Computed values

Compound, System, Method, Remark, Result
clean Ru(0001), "reaction [C6H5N]H* + Hf(NEtMe)4 → [C6H5N]Hf(NEtMe)3* + HNEtMe (Hf(NEtMe)4 = tetrakis(ethylmethylamido)hafnium) at a full inhibitor layer of aniline (bound by aniline → C6H6N* + ½ H2; 1.9 per nm²), 1.57 nm² cell, gas at 10 Pa", transition-state theory on r2SCAN+rVV10, not checked against measurements; with estimated vibrations, log10 of the desorption rate constant of the gaseous product in s⁻¹ at 250 °C 12.5
a-SiO₂ with a surface OH coverage of 4.1 per nm², "reaction O-H* + HfCl4 → O-HfCl3* + HCl at a full inhibitor layer of (dimethylamino)dimethyl(3,3,3-trifluoropropyl)silane (bound by SiMe2(C2H4CF3)(NMe2) + H* → SiC5H10F3* + C2H7N; 2.1 per nm²), 1.45 nm² cell, gas at 10 Pa", transition-state theory on optB88-vdW//r2SCAN+rVV10, not checked against measurements; one patch of a glass that a learned potential made; the slab has a lower form; with estimated vibrations, "E_a(from adsorbed state, 250 °C) in the Arrhenius rate law 0.82 eV; log10 of the rate constant from the adsorbed state in s⁻¹ at 250 °C 5.2; log10 of the reverse rate constant in s⁻¹ at 250 °C 11.0; log10 of the reaction probability at 250 °C -5.1"
bare TiN(100), "reaction [C4H9S]* + AlHMe2 → Me* + [C4H9S]AlHMe (AlHMe2 = hydridodimethylaluminium) at a full inhibitor layer of butanethiol (bound by BuSH → C4H9S* + ½ H2; 5.6 per nm²), 1.78 nm² cell, gas at 10 Pa", transition-state theory on optB88-vdW//r2SCAN+rVV10, not checked against measurements; in the adsorbed product the ligand only bridges to the surface; other bonds change too; the reference layer relaxed to a lower form; with estimated vibrations, k_B T² d ln k_des/dT for the gaseous product at 250 °C 1.11 eV; log10 of the desorption rate constant of the gaseous product in s⁻¹ at 250 °C 10.9
Si(100)-(2×1) surface with one NH₂ and one H per dimer and all NH₂ groups aligned on one side of the row, "reaction MoO2Cl2 → MoOCl2* + O*, 1.18 nm² cell, gas at 10 Pa", transition-state theory on optB88-vdW//r2SCAN+rVV10, "r2SCAN+rVV10 missed its lab check on sticking probabilities; an approximate top, which may be no true saddle; its electronic state is in doubt; with estimated vibrations", "E_a(from adsorbed state, 250 °C) in the Arrhenius rate law 0.68 eV; log10 of the rate constant from the adsorbed state in s⁻¹ at 250 °C 6.2; log10 of the reverse rate constant in s⁻¹ at 250 °C -3.8; log10 of the reaction probability at 250 °C -2.2"
a-InGaZnO₄ with a surface OH coverage of 6.9 per nm², "reaction MoF6 → MoF5* + F* (with one of the surface's O pulled off it and onto the Mo), 1.16 nm² cell", ωB97M-V//r2SCAN+rVV10, "r2SCAN+rVV10 missed its lab check on barriers; an approximate top, which may be no true saddle; one patch of a glass that a learned potential made; other bonds change too; the saddle covers only part of the step; the saddle may be that of another motion; the slab has a lower form", transition-state energy referenced to the reactants at infinite separation -2.34 eV
clean Cu(111), "reaction SiH2(NEt2)2 → C8H21N2Si* + H* (by C-H scission; SiH2(NEt2)2 = bis(diethylamino)silane) at a full inhibitor layer of aniline (bound by aniline → C6H6N* + ½ H2; 5.4 per nm²), 1.48 nm² cell, gas at 10 Pa", transition-state theory on rev-vdW-DF2//r2SCAN+rVV10, "not checked against measurements; a surface atom is drawn up, over an unknown barrier; from a constrained structure, not a true saddle; with estimated vibrations", "E_a(from adsorbed state, 250 °C) in the Arrhenius rate law 2.47 eV; log10 of the rate constant from the adsorbed state in s⁻¹ at 250 °C -11.6; log10 of the reaction probability at 250 °C -26.7"
a-HfO₂ with a surface OH coverage of 6.7 per nm², "reaction O-H* + HfCl4 → O-HfCl3* + HCl at a full inhibitor layer of CF3C2H4SH (bound by CF3C2H4SH + OH* → C3H4SF3* + H2O; 3.3 per nm²), 1.19 nm² cell, gas at 10 Pa", transition-state theory on optB88-vdW//r2SCAN+rVV10, not checked against measurements; one patch of a glass that a learned potential made; the separated products may be too high; with estimated vibrations, k_B T² d ln k_des/dT for the gaseous product at 250 °C 0.35 eV; log10 of the desorption rate constant of the gaseous product in s⁻¹ at 250 °C 10.8
a-Si₃N₄ with 4.3 NH₂/nm² and 4.3 NH/nm², "reaction N-H* + MoCl5 → N-MoCl4* + HCl at a full inhibitor layer of phenol (bound by phenol → C6H5O* + H*; 1.7 per nm²), less one molecule per cell,, 1.16 nm² cell", rev-vdW-DF2//r2SCAN+rVV10, not checked against measurements; its edge-sharing tetrahedra may be unusually reactive; its electronic state is in doubt; one patch of a glass that a learned potential made; the slab has a lower form, "E_TS − E_IS, with the adsorbed state as initial state (IS) 0.60 eV"
product state of Ru(chd)(CO)₃ → Ru(chd)(CO)₂* + CO on amorphous Al₂O₃ with 7.2 OH per nm², "reaction Ru(chd)(CO)2* + H2 → Ru(chd)(CO)2(H2) (which leaves the surface), 1.11 nm² cell", ωB97M-V//r2SCAN+rVV10, not checked against measurements; one patch of a glass that a learned potential made; the slab has a lower form, "final-state energy with products adsorbed, relative to reactants at infinite separation -0.04 eV; E(separated products) − E(separated reactants) 0.79 eV; desorption energy of the gaseous by-product 0.83 eV"
clean W(110), "reaction [Cl]* + Hf(NMe2)4 → NMe2* + [Cl]Hf(NMe2)3 (Hf(NMe2)4 = tetrakis(dimethylamido)hafnium) at a full inhibitor layer of dichlorodimethylsilane (bound by SiMe2Cl2 → SiC2H6* + 2 Cl*; 2.0 per nm²), 1.48 nm² cell, gas at 10 Pa", transition-state theory on rev-vdW-DF2//r2SCAN+rVV10, "not checked against measurements; from a constrained structure, not a true saddle; with estimated vibrations", "lg(r_net / s⁻¹) per site, competing pathways excluded, T = 150 °C -9.5; lg(r_net / s⁻¹) per site, competing pathways excluded, T = 250 °C -9.0; lg(r_net / s⁻¹) per site, competing pathways excluded, T = 350 °C -8.6"
"amorphous WO3 with 4.1 OH per nm² (a model of tungsten's native oxide), carrying the product of O-H* + Ru(dmpd)2 → O-Ru(dmpd)* + Hdmpd", "reaction Ru(dmpd)* + H2 → RuH(dmpd)* + H* (with that H on an atom that held the fragment), 1.46 nm² cell, gas at 10 Pa", transition-state theory on rev-vdW-DF2//r2SCAN+rVV10, not checked against measurements; an unconfirmed saddle; one patch of a glass that a learned potential made; the path was followed in a higher electronic state; the precursor's own reaction is doubtful; with estimated vibrations, log10 of the rate constant from the adsorbed state in s⁻¹ at 250 °C -1.7
"Cu2O(100) with 5.6 bridging OH per nm² (a model of copper's native oxide), carrying the product of O-H* + WCl5 → O-WCl4* + HCl", "reaction WCl4* + H2 → WHCl3* + HCl, 1.43 nm² cell, gas at 10 Pa", transition-state theory on HSE06-D3(BJ)//r2SCAN+rVV10, not checked against measurements, "lg(r_net / s⁻¹) per site, competing pathways excluded, T = 150 °C -11.2; lg(r_net / s⁻¹) per site, competing pathways excluded, T = 250 °C -8.3; lg(r_net / s⁻¹) per site, competing pathways excluded, T = 350 °C -6.4; lg(r_net / s⁻¹) per site, competing pathways excluded, T = 450 °C -4.9"
amorphous MoO3 with 4.1 OH per nm² (a model of molybdenum's native oxide), "H2O adsorbed on a full inhibitor layer of ethanol (bound by EtOH + OH* → C2H5O* + H2O; 3.4 per nm²), 1.46 nm² cell", HSE06-D3(BJ)//r2SCAN+rVV10, r2SCAN+rVV10 missed its lab check on layers' densities and losses; one patch of a glass that a learned potential made, energy change on adsorption of the intact molecule (negative if bound) -0.07 eV
"Si(100) (bare, buckled dimers, p(2×2)) vs. HfO₂ (amorphous, 6.7 OH nm⁻²)", "initial uptake of Si2H6 with no inhibitor, precursor at 10 Pa", transition-state theory on rev-vdW-DF2//r2SCAN+rVV10 (no better than guessing on published processes), "this method missed its lab check on sticking probabilities; first steps on ideal surfaces, not a film's selectivity; one patch of a glass that a learned potential made; the limits are for a further step that takes 1 s or no time; this approach missed its lab check on selectivity", "log10(uptake rate on bare Si / uptake rate on HfO₂) at 500 °C (lower bound) 2.2; log10(uptake rate on bare Si / uptake rate on HfO₂) at 600 °C (lower bound) 2.2; log10 uptake rate ratio (bare Si/HfO₂, 500 °C, upper bound) 4.3; log10 uptake rate ratio (bare Si/HfO₂, 600 °C, upper bound) 3.8"
Si₀.₅Ge₀.₅(100)-(2×1) with the dangling bond of each dimer atom saturated by one H, "reaction Si-H* + RuCp2 → Si-Ru(C5H5)* + CpH (with further changes of bonds; RuCp2 = bis(cyclopentadienyl)ruthenium), 1.22 nm² cell", optB88-vdW//r2SCAN+rVV10, r2SCAN+rVV10 missed its lab check on barriers; one random arrangement of the alloy, "E_TS − E_IS, with the adsorbed state as initial state (IS) 1.67 eV; transition-state energy referenced to the reactants at infinite separation 0.98 eV"
"model Ru native oxide: disordered RuO₂ overlayer on Ru(0001), 3.8 OH per nm²", "HfCl4 adsorbed on a full inhibitor layer of 3-hexyne (bound by hexyne → C6H10*; 0.6 per nm²), 1.57 nm² cell", rev-vdW-DF2//r2SCAN+rVV10, not checked against measurements; its electronic state is in doubt; one patch of a glass that a learned potential made, energy change on adsorption of the intact molecule (negative if bound) -2.13 eV
clean Mo(110), "reaction MoO2Cl2 → MoO2Cl* + Cl* at a full inhibitor layer of iodoethane (bound by EtI → C2H5* + I*; 2.6 per nm²), 1.54 nm² cell, gas at 10 Pa", transition-state theory on optB88-vdW//r2SCAN+rVV10, "not checked against measurements; a higher saddle may lie on the way; from a constrained structure, not a true saddle; the inhibitors move aside, over an unknown barrier; with estimated vibrations", log10 of the rate constant from the adsorbed state in s⁻¹ at 400 °C 12.1; log10 of the reverse rate constant in s⁻¹ at 400 °C 8.2; log10 of the reaction probability at 400 °C 0.0
a-Ta₂O₅ with a surface OH coverage of 4.7 per nm², "reaction MoCl5 → MoCl4* + Cl* at a full inhibitor layer of aniline (bound by aniline + OH* → C6H6N* + H2O; 3.9 per nm²), 1.27 nm² cell, gas at 10 Pa", transition-state theory on r2SCAN+rVV10, "not checked against measurements; from a constrained structure, not a true saddle; its electronic state is in doubt; one patch of a glass that a learned potential made; the adsorbed precursor is ionized, so this holds only at about one per cell; the constraint may raise the top; the slab has a lower form; with estimated vibrations", "lg(A/s⁻¹) for the forward reaction of the adsorbed reactant, T = 400 °C 12.5"
clean Pt(111), "reaction Hf(OiPr)4 → Hf(OiPr)3* + OiPr* (Hf(OiPr)4 = tetraisopropoxohafnium), 1.67 nm² cell", r2SCAN+rVV10, the saddle may be that of another motion, d_TS(Hf–O) of the bond cleaved in the reaction 3.16 angstrom; lower bound on the saddle-point imaginary frequency 26 1/cm
uncovered WC(0001) terminated by W, "tricarbonyl(trimethylenemethane)ruthenium adsorbed on a full inhibitor layer of aniline (bound by aniline → C6H6N* + ½ H2; 3.4 per nm²), less one molecule per cell,, 0.88 nm² cell, gas at 10 Pa", transition-state theory on r2SCAN+rVV10, not checked against measurements; the layer has a lower form; with estimated vibrations, "log₁₀ of the equilibrium fractional surface coverage of the undissociated molecule at 250 °C, reactions excluded 0.0"
wurtzite CoO(0001) with 5.7 bridging OH per nm² (a model of cobalt's native oxide), "reaction [C4H9O3P]* + MoO2Cl2 → Cl* + [C4H9O3P]MoO2Cl* at a full inhibitor layer of butylphosphonic acid (bound by BuPO3H2 → PC4H10O3* + H*; 2.8 per nm²), less one molecule per cell,, 1.40 nm² cell, gas at 10 Pa", transition-state theory on rev-vdW-DF2//r2SCAN+rVV10, "not checked against measurements; other bonds change too; the product can fall back, so it assumes a further step that takes 1 s; this method nearly closes the oxide's gap; with estimated vibrations", "lg(r_net / s⁻¹) per site, competing pathways excluded, T = 250 °C -3.9; lg(r_net / s⁻¹) per site, competing pathways excluded, T = 400 °C -3.4; lg(r_net / s⁻¹) per site, competing pathways excluded, T = 550 °C -5.0"
clean Rh(111), "reaction [C4H9S]* + MoCl5 → Cl* + [C4H9S]MoCl4 at a full inhibitor layer of butanethiol (bound by BuSH → C4H9S* + ½ H2; 7.0 per nm²), 0.99 nm² cell, gas at 10 Pa", transition-state theory on r2SCAN+rVV10, "not checked against measurements; a surface atom is drawn up, over an unknown barrier; an inhibitor lifts off the surface, over an unknown barrier; from a constrained structure, not a true saddle; r2SCAN+rVV10's magnetism here may be an artefact; with estimated vibrations", log10 of the reaction probability at 400 °C -27.4
"amorphous Si₂N₂O substrate exposing 1.7 NH₂, 3.4 OH and 3.4 NH sites per square nanometer", "bis(ethylcyclopentadienyl)ruthenium adsorbed on a full inhibitor layer of (dimethylamino)trimethylsilane (bound by SiMe3(NMe2) + H* → SiC3H9* + C2H7N; 2.5 per nm²), 1.18 nm² cell", transition-state theory on optB88-vdW//r2SCAN+rVV10, not checked against measurements; one patch of a glass that a learned potential made; the slab has a lower form; with estimated vibrations, Arrhenius desorption activation energy of the intact molecule at 250 °C 0.76 eV; log10 of the molecular desorption rate constant in s⁻¹ at 150 °C 9.1; log10 of the molecular desorption rate constant in s⁻¹ at 250 °C 10.9; log10 of the molecular desorption rate constant in s⁻¹ at 350 °C 12.1
bare Cu(111) versus α-cristobalite SiO2(101) with 4.9 Si-H per nm², "initial uptake of tetrakis(ethylmethylamido)hafnium with no inhibitor, precursor at 10 Pa", transition-state theory on r2SCAN+rVV10 (no better than guessing on published processes), "this method missed its lab check on sticking probabilities; first steps on ideal surfaces, not a film's selectivity; the limits are for a further step that takes 1 s or no time; this approach missed its lab check on selectivity; uptake on Cu(111) may be too high", lower limit of log10 of the uptake rate on Cu(111) divided by that on cristobalite terminated with H at 150 °C 8.9; lower limit of log10 of the uptake rate on Cu(111) divided by that on cristobalite terminated with H at 250 °C 9.2; lower limit of log10 of the uptake rate on Cu(111) divided by that on cristobalite terminated with H at 350 °C 9.3; upper limit of log10 of the uptake rate on Cu(111) over that on H-terminated cristobalite at 150 °C 18.7; upper limit of log10 of the uptake rate on Cu(111) over that on H-terminated cristobalite at 250 °C 17.1; upper limit of log10 of the uptake rate on Cu(111) over that on H-terminated cristobalite at 350 °C 15.9